{"compound": "gaseous IrCl(PF3)⁻", "system": "doublet, anion of: chloro(trifluorophosphine)iridium", "method": "ωB97X-D3(BJ)", "zero-point energy EZP [eV]": 0.304, "lowest harmonic wavenumber ν̃_min [1/cm]": 39, "largest harmonic wavenumber [1/cm]": 876}